Computed values

LaOBr [R-3m, #166] by vdW-DF3-opt2 → ρ 5.41 g/cm^3, energy relative to the most stable decomposition products 114 meV per atom; vs experimental value: LaOBr (PbFCl type, P4/nmm): density = 6.11 g/cm³ (X-ray density from lattice constants, X-ray diffraction)